Relaxed structures from a DFT study of Sc on Hf's site near the interface of amorphous HfO2 on amorphous SiO2

They can include metastable forms and reference structures, such as a clean host or a free molecule. Learned potentials proposed many of the starting structures, and made any amorphous part.

A periodic cell (Hf39O150ScSi35, net moment 1 μB), relaxed in HSE06:
225
Lattice="11 0 0 0 11 0 0 0 24.3671" pbc="T T T"
O 5.226 10.183 -0.001
O 6.985 3.67 0.064
Hf 8.008 7.352 0.127
Si 7.956 2.368 0.179
Sc 3.305 10.875 0.157
O 0.685 8.754 0.45
O 1.143 3.306 0.616
O 7.009 1.247 0.939
Hf 4.287 7.645 0.906
O 9.269 2.81 1.065
Hf 10.548 4.65 1.115
O 1.627 0.283 1.235
O 6.223 7.999 1.241
Hf 10.837 10.387 1.292
O 8.994 8.689 1.397
O 8.694 5.804 1.47
Hf 7.242 10.055 1.475
O 3.972 0.859 1.903
O 9.032 0.129 1.968
Hf 2.243 2.072 2.042
O 3.231 9.085 2.071
O 0.631 5.859 2.293
O 4.173 3.364 2.53
O 3.447 6.619 2.475
Hf 5.64 1.93 2.683
O 0.182 1.472 2.942
O 0.226 9.128 2.943
O 5.821 10.767 2.93
O 7.37 3.001 2.977
Hf 9.228 1.865 3.071
O 9.821 4.111 3.217
Hf 7.899 4.954 3.198
Hf 1.744 7.706 3.229
O 7.557 9.146 3.312
Hf 9.368 8.305 3.392
Hf 3.716 10.428 3.471
O 1.605 3.469 3.561
Hf 4.014 5.058 3.671
O 5.987 5.495 3.658
O 2.51 0.946 3.905
Hf 0.378 5.048 4.249
O 8.37 6.666 4.299
O 8.179 0.591 4.359
O 10.948 7.138 4.398
O 5.346 1.691 4.627
O 2.216 5.959 4.631
O 2.713 8.747 4.614
Hf 6.675 10.111 4.836
Hf 1.081 1.868 4.951
O 9.998 2.289 5.173
O 4.682 10.173 5.205
O 9.293 9.082 5.317
O 3.889 3.908 5.367
O 7.671 4.433 5.425
O 6.174 8.194 5.472
O 4.508 6.32 5.599
O 0.276 0.103 5.676
Hf 6.583 6.244 5.665
O 1.296 3.854 5.798
O 10.235 5.277 5.977
Hf 9.193 0.331 6.081
Hf 9.873 7.303 6.19
Hf 4.162 8.401 6.164
Hf 4.46 2.193 6.335
Hf 9.105 3.615 6.543
O 2.433 1.638 6.592
Hf 2.858 5.237 6.608
O 7.301 10.669 6.69
O 8.097 6.767 7.04
O 0.483 8.045 7.137
O 8.402 1.84 7.166
Hf 0.827 10.078 7.259
O 2.771 9.696 7.423
O 4.894 0.566 7.549
O 3.265 7.03 7.538
O 5.928 2.883 7.592
O 9.811 10.315 7.774
O 0.114 3.141 7.851
O 3.442 3.703 7.946
O 5.114 8.782 7.928
O 1.296 5.561 7.971
O 5.861 5.767 8.084
Hf 6.78 0.986 8.23
O 8.873 4.274 8.443
Hf 1.876 2.249 8.487
O 0.861 0.513 8.683
Hf 1.709 7.451 8.799
Hf 7.819 6.033 8.934
Hf 4.057 10.335 8.978
Hf 5.144 4.006 9.242
Hf 10.869 4.662 9.192
O 9.822 6.503 9.259
Hf 4.93 7.366 9.334
O 3.343 1.273 9.51
O 8.452 1.126 9.649
O 0.451 8.96 9.587
O 6.133 10.464 9.606
O 3.219 8.483 9.71
Hf 10.101 10.816 9.745
O 6.967 7.599 9.798
O 3.854 5.773 9.948
O 5.988 2.21 10.053
O 1.402 3.541 10.233
O 6.926 4.613 10.169
O 1.104 6.269 10.457
Hf 8 2.898 10.595
O 9.088 9.271 10.662
O 9.872 3.695 10.838
Hf 10.424 7.677 10.892
O 4.005 3.632 11.013
Hf 7.078 9.352 11
O 10.836 0.91 11.16
O 5.161 8.334 11.291
O 3.928 10.584 11.262
Hf 4.212 1.667 11.398
Hf 2.628 5.074 11.446
Hf 0.3 2.632 11.873
O 8.985 6.648 11.892
Si 4.205 9.299 12.2
O 7.368 10.878 12.183
O 2.381 1.889 12.338
O 7.877 2.421 12.452
O 0.387 7.853 12.569
O 5.455 1.56 12.9
O 1.04 4.364 12.958
O 3.512 5.914 12.997
O 7.281 8.208 12.992
O 2.937 8.711 12.999
Si 7.015 1.177 13.06
Si 8.412 7.052 13.322
O 5.231 9.732 13.41
Si 1.84 1.433 13.835
O 0.332 1.963 13.767
O 1.906 10.856 13.961
Si 0.081 7.591 14.121
O 7.726 5.857 14.153
Si 6.185 8.672 14.158
O 9.657 4.167 14.272
O 9.479 7.789 14.296
Si 0.256 4.556 14.422
Si 4.34 6.049 14.371
O 5.38 7.312 14.424
Si 2.295 9.367 14.351
O 7.423 0.918 14.6
O 5.077 4.618 14.598
O 0.447 6.134 14.664
O 2.806 2.129 14.9
O 0.985 8.641 14.93
Si 8.414 4.769 15.147
O 7.061 9.389 15.31
O 3.385 9.365 15.533
O 7.227 3.824 15.748
O 3.478 6.298 15.735
O 0.714 3.88 15.814
Si 7.677 10.855 15.766
Si 5.609 3.915 15.964
O 9.233 10.928 16.234
O 4.95 2.461 16.268
Si 3.402 2.008 16.394
O 9.133 5.474 16.405
O 0.318 1.447 16.867
O 3.104 0.536 16.954
Si 3.37 9.961 17.03
O 6.886 0.268 17.105
Si 0.902 2.96 17.125
O 5.061 4.822 17.208
Si 4.188 6.199 17.197
O 2.506 2.947 17.364
Si 10.006 0.68 17.453
O 5.288 7.347 17.476
O 4.804 9.835 17.664
Si 8.93 5.749 17.975
O 2.384 9.088 17.954
O 9.15 1.845 18.216
O 7.585 6.538 18.201
Si 6.179 10.36 18.215
O 3.062 6.476 18.325
O 0.17 3.481 18.48
O 10.163 6.619 18.516
Si 6.423 7.512 18.614
O 7.007 9.02 18.581
O 10.334 10.602 18.613
O 8.735 4.368 18.772
Si 2.594 7.881 19.024
Si 9.69 3.121 19.065
O 5.933 0.229 19.532
O 1.207 7.624 19.733
Si 10.666 7.271 19.896
O 5.897 7.105 20.091
Si 9.867 10.246 20.128
O 3.65 8.37 20.162
O 9.89 8.642 20.272
O 8.373 10.758 20.461
Si 6.965 0.491 20.728
O 9.63 2.868 20.675
O 7.156 2.078 20.814
O 10.467 6.195 21.093
Si 4.702 7.554 21.089
O 10.869 0 21.151
Si 8.313 2.848 21.627
O 3.903 6.289 21.692
O 7.757 4.312 21.996
O 6.271 10.966 22.079
O 5.363 8.494 22.247
Si 0.433 0.379 22.611
O 1.032 1.908 22.619
Si 10.666 6.617 22.65
O 1.029 7.542 22.587
O 5.15 4.235 22.669
O 2.542 4.18 22.815
Si 3.844 5.178 22.882
O 1.7 10.306 22.875
O 8.504 2.05 23.041
Si 6.643 4.618 23.141
O 9.4 7.447 23.143
Si 6.069 9.713 23.053
Si 1.578 8.738 23.503
Si 1.944 2.872 23.566
O 6.753 6.144 23.556
O 10.781 5.367 23.684
O 10.432 0.104 23.816
O 7.467 9.32 23.782
O 3.139 8.647 23.896
O 3.083 1.947 24.245
O 3.928 5.967 24.278

A periodic cell (Hf39O150ScSi35, charge +1), relaxed in HSE06:
225
Lattice="11 0 0 0 11 0 0 0 24.3671" pbc="T T T"
O 6.973 3.718 0.067
Si 7.895 2.387 0.21
Hf 8.051 7.374 0.154
O 0.475 9.074 0.184
O 1.192 3.33 0.499
O 1.355 0.474 0.632
O 6.86 1.295 0.909
Hf 4.247 7.693 0.941
O 9.216 2.83 1.09
Hf 10.556 4.652 1.142
O 6.196 8.04 1.226
O 9.016 8.744 1.438
O 8.717 5.862 1.536
Hf 7.148 10.053 1.473
Hf 10.691 10.335 1.518
O 8.883 0.19 1.789
O 3.716 0.682 1.785
Hf 2.226 2.151 1.991
O 3.03 8.983 2.148
O 0.646 5.827 2.294
O 4.061 3.259 2.51
O 3.474 6.562 2.46
O 0.086 1.123 2.735
Hf 5.589 1.879 2.685
O 0.199 9.036 2.931
O 5.693 10.739 2.873
O 7.293 2.939 2.976
Hf 9.224 1.845 3.067
O 9.787 4.064 3.221
Hf 7.878 4.894 3.24
Hf 1.746 7.585 3.277
O 7.516 9.141 3.308
O 1.386 3.329 3.369
Hf 9.283 8.182 3.428
Hf 3.586 10.356 3.501
O 5.98 5.441 3.641
Hf 4.036 5.035 3.704
O 2.455 0.955 3.843
O 8.19 0.534 4.295
Hf 0.377 4.941 4.319
O 8.298 6.617 4.33
O 10.907 7.043 4.406
O 5.352 1.604 4.626
O 2.214 5.891 4.575
O 2.637 8.7 4.67
Hf 6.602 10.089 4.838
Hf 1.144 1.92 5.036
O 10.03 2.25 5.106
O 4.617 10.114 5.185
O 3.881 3.807 5.318
O 9.32 9.024 5.286
O 7.67 4.378 5.427
O 6.136 8.147 5.455
O 4.492 6.228 5.572
O 0.31 0.105 5.683
Hf 6.568 6.197 5.726
O 1.291 3.832 5.794
Hf 9.215 0.252 6.032
O 10.189 5.24 6.01
Hf 9.882 7.248 6.228
Hf 4.123 8.321 6.184
Hf 4.478 2.148 6.36
O 2.449 1.592 6.613
Hf 9.116 3.547 6.566
Hf 2.77 5.095 6.599
O 7.304 10.604 6.645
O 8.412 1.756 7.107
O 8.086 6.761 7.06
O 0.495 7.981 7.139
Hf 0.849 10.019 7.24
O 2.794 9.657 7.412
O 4.912 0.505 7.538
O 3.185 6.953 7.471
O 5.953 2.83 7.585
O 9.822 10.265 7.74
O 3.455 3.626 7.93
O 5.104 8.694 7.923
O 0.037 3.004 7.982
O 1.277 5.464 8.024
O 5.872 5.729 8.054
Hf 6.8 0.925 8.224
O 8.83 4.207 8.449
Hf 1.85 2.192 8.527
O 0.899 0.419 8.681
Hf 1.71 7.37 8.813
Hf 7.821 5.991 8.946
Hf 4.062 10.286 8.978
Hf 5.146 3.959 9.239
Hf 10.847 4.58 9.226
O 9.813 6.437 9.28
Hf 4.938 7.315 9.364
O 3.353 1.222 9.512
O 8.46 1.085 9.618
O 0.452 8.894 9.573
O 6.144 10.4 9.584
O 3.226 8.424 9.695
Hf 10.115 10.765 9.722
O 6.968 7.543 9.825
O 3.844 5.72 9.922
O 5.995 2.156 10.038
O 6.909 4.576 10.173
O 1.409 3.488 10.263
O 1.109 6.228 10.5
Hf 8 2.858 10.577
O 9.095 9.229 10.644
O 9.863 3.656 10.872
Hf 10.438 7.636 10.91
O 4.021 3.587 11.001
Hf 7.093 9.311 11.006
O 10.849 0.879 11.122
O 5.169 8.296 11.305
O 3.937 10.54 11.26
Hf 4.223 1.624 11.405
Hf 2.625 5.018 11.451
Hf 0.291 2.581 11.9
O 9.018 6.628 11.954
Si 4.225 9.27 12.215
O 7.379 10.859 12.154
O 2.394 1.867 12.344
O 7.892 2.394 12.437
O 0.395 7.912 12.576
O 5.475 1.528 12.904
Si 7.039 1.149 13.05
O 1.041 4.324 12.97
O 3.523 5.877 12.981
O 7.31 8.209 13.014
O 2.971 8.678 13.034
Si 8.447 7.066 13.376
O 5.256 9.728 13.412
O 0.342 1.887 13.778
Si 1.873 1.425 13.851
O 2.021 10.857 14.006
Si 0.108 7.624 14.127
O 7.762 5.898 14.245
Si 6.199 8.664 14.169
O 9.663 4.169 14.292
O 9.512 7.829 14.332
Si 0.261 4.569 14.424
Si 4.348 6.04 14.353
O 5.383 7.305 14.398
Si 2.353 9.352 14.386
O 7.503 0.883 14.575
O 5.103 4.624 14.605
O 0.463 6.148 14.633
O 2.804 2.192 14.901
O 1.026 8.649 14.953
Si 8.444 4.774 15.199
O 7.059 9.38 15.338
O 3.438 9.337 15.58
O 3.476 6.303 15.71
O 7.242 3.841 15.794
O 0.719 3.897 15.819
Si 7.654 10.857 15.788
Si 5.622 3.948 15.987
O 4.939 2.508 16.302
Si 3.393 2.049 16.396
O 9.167 10.913 16.399
O 9.204 5.424 16.47
O 3.095 0.56 16.909
O 0.268 1.485 16.906
O 6.742 0.333 17.028
Si 0.883 2.991 17.14
Si 3.345 9.991 17.05
O 5.078 4.883 17.215
Si 4.204 6.257 17.163
O 2.484 2.954 17.39
O 5.306 7.42 17.387
Si 9.97 0.743 17.543
O 4.717 9.87 17.818
Si 8.947 5.801 18.009
O 2.307 9.144 17.951
O 7.599 6.611 18.115
Si 6.133 10.436 18.2
O 9.098 1.926 18.261
O 3.097 6.559 18.306
O 0.152 3.532 18.494
Si 6.446 7.603 18.515
O 7.026 9.116 18.496
O 10.145 6.718 18.562
O 10.376 10.765 18.785
O 8.747 4.468 18.891
Si 2.591 7.944 19.009
Si 9.682 3.188 19.107
O 5.946 0.322 19.518
O 1.239 7.639 19.769
Si 10.692 7.328 19.939
O 5.93 7.225 20.006
O 3.651 8.47 20.134
Si 9.838 10.315 20.24
O 9.971 8.724 20.369
O 8.321 10.753 20.515
Si 6.942 0.55 20.738
O 9.665 2.869 20.716
O 7.174 2.126 20.862
Si 4.736 7.647 21.004
O 10.488 6.25 21.133
O 10.669 0.096 21.436
O 3.957 6.369 21.595
Si 8.355 2.854 21.676
O 7.841 4.33 22.045
O 6.231 0.021 22.084
O 5.38 8.539 22.212
O 1.306 2.061 22.361
Si 0.72 0.571 22.512
O 5.201 4.333 22.627
O 1.101 7.55 22.633
Si 10.707 6.654 22.688
O 1.833 10.377 22.661
O 2.599 4.347 22.759
Si 3.918 5.307 22.807
Si 6.115 9.728 23.018
O 8.517 2.027 23.094
Si 6.691 4.671 23.138
O 9.453 7.499 23.193
Si 1.571 8.854 23.437
Si 2.077 3.011 23.474
O 6.822 6.196 23.547
O 10.792 5.402 23.72
O 7.499 9.348 23.772
O 3.09 8.797 23.972
O 3.216 2.068 24.131
O 0.177 0.678 24.154
O 3.979 6.107 24.198
Sc 3.452 0.021 24.279
O 5.26 10.202 24.335

A periodic cell (Hf79O300ScSi70, charge +1), relaxed in HSE06:
450
Lattice="11 11 0 -11 11 0 0 0 24.3671" pbc="T T T"
O 6.996 14.729 0.047
Hf -2.91 7.389 0.142
O -4.018 14.7 0.072
O 0.498 9.07 0.181
Hf -7.671 10.786 0.227
Si -3.07 13.388 0.191
Si 7.932 13.402 0.196
Hf -3.033 18.358 0.162
O 1.192 14.354 0.476
O 1.191 3.275 0.574
O 1.333 11.505 0.577
O 0.865 19.762 0.689
Hf 4.194 7.639 0.912
Hf -6.636 7.653 0.918
O -4.059 12.289 0.92
O 6.929 12.301 0.923
O -1.765 2.838 1.098
O -1.74 13.825 1.059
Hf -0.473 15.655 1.118
Hf -0.4 4.633 1.167
O -4.705 8.039 1.215
O 6.113 8.052 1.207
O -9.327 11.295 1.284
O -1.93 8.76 1.426
O -2.076 19.701 1.424
O -2.27 5.887 1.53
Hf -3.792 10.078 1.484
Hf 7.183 10.091 1.455
Hf -0.263 10.339 1.516
O -2.315 16.822 1.502
Hf -0.18 21.495 1.455
O -2.054 11.193 1.825
O 3.662 11.678 1.758
O -7.511 9.325 1.863
O 8.929 11.161 1.941
O -6.998 11.905 1.877
Hf 2.206 13.166 1.972
O 3.017 8.965 2.138
Hf -8.741 13.127 2.067
O 0.646 5.855 2.315
O 0.636 16.857 2.254
O 3.431 17.72 2.441
O 3.459 6.56 2.476
O 4.053 14.295 2.494
O -6.856 14.363 2.547
O 0.151 12.183 2.722
Hf -5.351 12.946 2.709
Hf 5.585 12.923 2.686
O 0.072 1.283 2.861
O 0.224 9.061 2.947
O -5.167 10.786 2.939
O 5.671 10.796 2.853
O -3.614 13.989 2.987
O 7.27 13.993 2.964
O 0.12 20.161 3.02
Hf -1.812 1.872 3.1
Hf -1.748 12.874 3.061
O -1.223 4.108 3.234
Hf -3.131 4.941 3.206
O -1.188 15.096 3.2
Hf 1.569 18.653 3.155
Hf 1.753 7.592 3.29
O -3.442 9.123 3.297
O 7.458 9.201 3.313
Hf -3.095 15.947 3.255
O 1.428 3.397 3.408
Hf -1.686 8.182 3.417
O 1.413 14.378 3.357
Hf -1.743 19.322 3.418
Hf 3.583 10.367 3.469
Hf -7.298 10.466 3.507
O -5.047 5.488 3.598
Hf 4.048 5.059 3.72
Hf 3.995 16.109 3.661
O -4.998 16.49 3.665
O -8.49 12.016 3.904
O 2.491 11.987 3.854
Hf 0.376 4.962 4.34
O -2.704 6.628 4.327
O -2.774 11.553 4.296
Hf 0.384 15.98 4.291
O -2.678 17.693 4.335
O -0.106 18.097 4.35
O -0.094 7.067 4.429
O -8.277 8.757 4.41
O 8.128 11.602 4.355
O 2.185 16.959 4.534
O 2.208 5.925 4.612
O -5.661 12.67 4.638
O 5.368 12.651 4.629
O 2.636 8.727 4.673
Hf -4.335 10.069 4.839
Hf 6.575 10.168 4.843
Hf 1.109 1.95 5.021
Hf 1.154 12.954 5.006
O -0.964 13.289 5.096
O -1.011 2.297 5.152
O -6.327 10.15 5.205
O 4.591 10.161 5.175
O -1.698 9.039 5.284
O 3.869 14.858 5.275
O -1.725 20.097 5.319
O -3.37 4.401 5.422
O -4.87 8.15 5.429
O -7.117 14.863 5.358
O -3.315 15.436 5.437
O 6.13 8.207 5.467
O 4.469 17.261 5.534
O 4.497 6.284 5.593
Hf -4.453 6.206 5.706
O -10.72 11.146 5.713
O 0.307 11.143 5.66
Hf -4.436 17.26 5.705
O 1.275 3.855 5.826
O 1.281 14.869 5.776
O -0.831 5.266 6.034
Hf -1.781 11.312 6.039
O -0.805 16.291 5.978
Hf -6.901 8.353 6.111
Hf 9.186 11.296 6.06
Hf -1.134 7.277 6.236
Hf 4.119 8.364 6.181
Hf -1.161 18.291 6.187
Hf 4.466 13.198 6.341
Hf -6.547 13.182 6.36
Hf -1.927 3.587 6.566
Hf 2.759 5.136 6.609
O -8.572 12.628 6.625
O 2.438 12.634 6.601
Hf -1.87 14.598 6.558
Hf 2.751 16.131 6.562
O -3.68 10.64 6.655
O 7.27 10.646 6.674
O -2.939 6.782 7.049
O 0.483 8.021 7.145
O -2.597 12.813 7.101
O 8.382 12.801 7.142
O -2.924 17.794 7.064
O 0.46 19.018 7.109
Hf 0.845 10.057 7.214
O -8.233 9.692 7.339
Hf 0.812 21.058 7.266
O 2.783 9.694 7.408
O 3.137 18 7.404
O 3.187 6.991 7.494
O -6.093 11.531 7.524
O 4.882 11.559 7.536
O -5.068 13.857 7.596
O 5.931 13.881 7.576
O -1.174 10.297 7.732
O 9.789 10.316 7.77
O -5.927 8.712 7.867
O 5.091 8.744 7.928
O 3.438 14.669 7.905
O 0.016 3.033 8.014
O 3.437 3.667 7.954
O 1.261 5.507 8.034
O -5.156 5.765 8.038
O 0.028 14.041 7.975
O 1.265 16.486 8.009
O -5.143 16.759 8.083
Hf -4.211 11.959 8.213
Hf 6.771 11.968 8.227
O -2.167 15.253 8.438
Hf 1.837 2.231 8.519
O -2.196 4.235 8.47
Hf 1.839 13.229 8.508
O -10.111 11.451 8.711
O 0.893 11.453 8.663
Hf 1.693 7.411 8.817
Hf 1.684 18.392 8.772
Hf -3.198 6.026 8.934
Hf -6.963 10.318 8.932
Hf 4.042 10.322 8.975
Hf -3.191 17.021 8.951
Hf -0.169 4.618 9.229
Hf -5.865 14.988 9.245
Hf 5.123 15.001 9.225
Hf -0.163 15.616 9.226
O -1.21 6.479 9.272
Hf -6.08 7.356 9.329
O -1.189 17.474 9.263
Hf 4.918 7.348 9.35
O -7.654 12.25 9.499
O 3.332 12.261 9.51
O 0.441 19.921 9.55
O -7.797 8.459 9.644
O 0.433 8.933 9.589
O -4.887 10.417 9.565
O 6.116 10.447 9.588
O -2.554 12.103 9.612
O 8.437 12.126 9.638
O 3.205 8.466 9.697
Hf -0.888 10.783 9.714
Hf 10.086 10.818 9.739
O -4.056 7.581 9.804
O 6.952 7.583 9.81
O 3.831 5.758 9.942
O 3.819 16.764 9.899
O -5.015 13.179 10.047
O 5.973 13.204 10.03
O -4.125 4.626 10.169
O -4.088 15.593 10.176
O 1.396 3.533 10.273
O 1.399 14.52 10.264
O 1.089 6.27 10.507
O 1.096 17.252 10.476
O -1.931 9.257 10.636
O 9.086 9.264 10.649
Hf -3.011 13.872 10.582
Hf 7.983 13.913 10.564
O -1.154 3.702 10.882
Hf -0.581 7.668 10.91
O -1.147 14.674 10.869
Hf -0.572 18.667 10.883
Hf -3.935 9.34 10.989
Hf 7.075 9.343 10.988
O -6.992 14.612 11.006
O 4 14.629 10.994
O -0.175 0.913 11.149
O -0.161 11.905 11.114
O -7.084 10.564 11.246
O -5.863 8.318 11.287
O 5.149 8.331 11.291
O 3.911 10.575 11.265
Hf -6.79 12.644 11.395
Hf 4.204 12.662 11.39
Hf 2.61 16.06 11.435
Hf 2.615 5.048 11.452
Hf 0.277 2.625 11.896
Hf 0.288 13.605 11.895
O -2.01 17.63 11.88
O -1.996 6.655 11.957
O 7.361 10.883 12.148
Si -6.804 9.293 12.2
Si 4.205 9.298 12.208
O -3.65 10.877 12.152
O -8.622 12.887 12.336
O 2.385 12.89 12.348
O -3.122 13.409 12.443
O 7.863 13.43 12.421
O 0.369 7.965 12.579
O 0.38 18.861 12.565
O -5.544 12.546 12.906
O 5.451 12.555 12.889
O 1.034 4.362 12.963
O 3.507 5.889 13.003
O -3.722 8.224 13.005
O 7.293 8.206 12.964
O -8.068 8.705 13.007
O 2.963 8.693 13.039
Si 7.016 12.181 13.029
O 1.024 15.343 12.981
O 3.505 16.906 12.978
Si -3.981 12.166 13.053
Si -2.586 18.04 13.305
Si -2.572 7.096 13.374
O -5.776 9.74 13.405
O 5.244 9.738 13.405
O 0.329 1.939 13.777
Si -9.151 12.443 13.838
O 0.336 12.903 13.777
Si 1.864 12.432 13.85
O -9.044 10.871 13.983
O 2.009 10.864 14.003
Si 0.083 7.66 14.126
Si 6.199 8.665 14.133
O -3.283 16.848 14.134
Si 0.077 18.6 14.117
O -3.247 5.924 14.247
Si -4.828 8.682 14.162
O -1.345 4.192 14.279
O -1.513 7.869 14.331
O -1.342 15.178 14.325
O -1.526 18.776 14.287
Si 0.252 4.599 14.414
Si 4.354 6.042 14.361
O -5.643 7.326 14.414
O 5.394 7.304 14.377
Si -8.701 9.368 14.359
Si 2.345 9.362 14.394
Si 0.256 15.57 14.444
Si 4.325 17.059 14.355
O 0.435 6.181 14.621
O -3.511 11.892 14.577
O 7.464 11.915 14.556
O -5.916 15.611 14.608
O 5.09 15.646 14.596
O 0.456 17.148 14.672
O -8.202 13.181 14.892
O 2.802 13.169 14.915
O 0.97 19.664 14.923
O 1.013 8.668 14.963
Si -2.561 4.795 15.19
Si -2.602 15.791 15.163
O -3.956 9.394 15.326
O 7.081 9.376 15.282
O -7.617 9.345 15.551
O 3.423 9.34 15.595
O 3.533 6.326 15.746
Si 7.64 10.861 15.74
O 3.442 17.302 15.71
O -3.766 3.868 15.784
O 0.728 3.935 15.805
Si -3.321 10.856 15.778
O -3.769 14.818 15.759
O 0.714 14.889 15.838
Si -5.387 14.912 15.977
Si 5.614 14.965 15.974
O -1.787 10.897 16.341
O 9.158 10.938 16.318
O -6.069 13.47 16.289
O 4.96 13.511 16.274
Si -7.625 13.033 16.39
Si 3.424 13.036 16.396
O -1.943 16.561 16.421
O -1.791 5.426 16.464
O 0.259 1.508 16.843
O -7.951 11.552 16.911
O 3.18 11.551 16.949
O 0.315 12.449 16.889
Si -7.665 9.985 17.029
O 6.711 11.286 16.981
Si 0.876 3.005 17.111
Si 3.365 9.971 17.077
O -4.169 11.322 17.064
Si 0.912 13.962 17.139
Si 4.299 6.252 17.179
O -5.905 15.831 17.224
O 5.044 15.877 17.206
Si 4.149 17.239 17.173
O 2.477 2.959 17.372
O 5.49 7.331 17.374
O -5.775 7.418 17.429
O 2.513 13.942 17.386
Si -0.982 11.69 17.512
Si 9.977 11.732 17.474
O -6.251 9.898 17.712
O 4.736 9.772 17.841
Si -2.109 5.771 18.001
O -3.495 6.528 18.047
O -8.662 9.12 17.954
O 2.314 9.152 17.99
Si -2.01 16.785 18.007
O -1.891 1.894 18.232
Si -4.844 10.406 18.186
Si 6.144 10.406 18.186
O 3.218 6.6 18.326
O -1.845 12.849 18.272
O 3.038 17.518 18.319
O -3.249 17.658 18.435
O 0.137 3.535 18.462
Si -4.593 7.556 18.518
O -3.991 9.059 18.487
O 7.055 9.117 18.536
O 0.192 14.474 18.506
O -0.687 17.556 18.504
O -0.971 6.729 18.595
Si 6.503 7.596 18.605
O 10.39 10.694 18.647
O -0.58 10.68 18.73
O -2.239 15.382 18.76
O -2.284 4.425 18.864
Si 2.597 7.932 19.03
Si 2.6 18.929 19.027
Si -1.323 3.16 19.082
Si -1.291 14.143 19.087
O -5.056 11.264 19.52
O 5.992 11.346 19.464
O 1.22 7.519 19.678
O 1.255 18.672 19.825
Si -0.325 7.292 19.946
Si -0.288 18.278 19.887
O -5.054 7.173 20.025
O 5.85 7.243 20.043
O -7.3 8.452 20.113
Si 9.897 10.246 20.124
O 3.562 8.443 20.242
Si -1.127 10.297 20.203
O -1.121 19.636 20.182
O -0.97 8.715 20.404
O -2.65 10.733 20.438
O 8.418 10.798 20.454
O -1.327 2.851 20.687
Si -4.02 11.54 20.698
Si 7.007 11.529 20.684
O -1.335 13.92 20.709
O -3.788 13.118 20.783
O 7.184 13.11 20.859
Si -6.23 7.653 21.025
O -0.498 6.217 21.147
Si 4.662 7.592 21.074
O -0.527 17.235 21.108
O -0.105 21.883 21.232
O -0.312 11.133 21.371
O 3.912 6.268 21.621
Si -2.662 13.878 21.646
Si -2.631 2.853 21.655
O 3.97 17.414 21.665
O -3.13 4.34 22.01
O 6.28 10.92 21.981
O -3.242 15.33 22.023
O -4.678 11.058 22.08
O -5.549 8.58 22.183
O 5.312 8.482 22.284
O 1.324 13.065 22.349
Si 0.719 11.58 22.48
O 0.987 1.87 22.619
O 1.123 7.548 22.614
O 1.821 10.375 22.631
O 5.247 15.333 22.57
Si -0.266 6.643 22.696
Si -10.579 11.335 22.679
O -5.863 15.247 22.687
O 2.623 15.352 22.737
Si -0.39 17.628 22.672
O 0.961 18.57 22.708
O 2.55 4.134 22.768
Si 3.818 5.182 22.831
Si 3.96 16.287 22.822
Si 6.094 9.708 22.999
Si -4.837 9.771 23.008
O -9.274 10.298 23.012
Si -4.273 4.679 23.11
O -2.477 13.051 23.058
O 8.522 13.055 23.077
O -1.51 7.512 23.176
Si -4.372 15.64 23.153
O -1.656 18.454 23.165
Si 1.58 8.858 23.419
Si 1.96 2.82 23.517
O -4.139 6.205 23.525
Si 2.085 14.026 23.461
O -4.289 17.163 23.577
Si 1.583 19.706 23.63
O -0.176 5.408 23.749
O -0.284 16.36 23.676
O 7.459 9.319 23.775
O -3.461 9.381 23.774
O -7.809 8.629 23.863
O 10.455 11.04 23.906
O 3.096 8.812 23.959
O 0.142 11.673 24.105
O -7.897 12.835 24.118
O 3.226 13.095 24.125
O 3.823 6.029 24.201
Sc 3.45 11.043 24.248
O -5.712 10.237 24.311
O 5.266 10.308 24.274
O 4.065 16.994 24.256
